Simulation summary

PBEsol on HSE06 geometries predicts that a sulfur–vacancy defect pair (SSi–VSi) in diamond cubic Si in Fd-3m, no. 227 (Q = +1, S = 1/2, point group ~Cs) has a net spin on all the S atoms of 0.01 electrons and a net spin on all the Si atoms of 0.99 electrons.